[TPSS] Co3Cu (Pm-3m, cubic): net spin moment = 1.3 μB/atom
[HSE06@PBE] Bi3SbTe6 (Pm, monoclinic), sheet, layer number N = 1: conduction band minimum below the vacuum level = 4.1 eV
[DFT (PBEsol)] NbO4V(110) surface (I41md, tetragonal), film 4.7 angstroms in thickness: surface energy σ = 1.1 J m-2
[LAK] anhydrite (calcium sulphate), (100) facet, film 3.5 angstroms in thickness (remark: doubtful: it includes the strain energy of another functional's geometry): surface energy σ = 0.5 J m-2
[DFT (PBEsol)] hafnia (P42/nmc, tetragonal), Ta atom occupying a Hf lattice site (TaHf), 1 of 8 replaced (remark: doubtful): highest spin magnetic moment among all atomic sites = 0.667 μ_B
[DFT-LDA] Pb2Se3Sn(11-20) surface (P-3m1, trigonal), film 4.3 angstroms in thickness: IP = 4.9 eV
[vdW-DF-cx] In3P2As (I-4m2), (100) surface, 4.3 Å film (remark: doubtful: it includes the strain energy of another functional's geometry): surface energy σ = 0.6 J m-2
[DFT (r2SCAN)] CuTi2 (I4/mmm, tetragonal), Hf atom occupying a Ti lattice site (HfTi), 1 of 18 replaced: density of states within about 0.4 eV of the Fermi energy = 0.650 states/eV per atom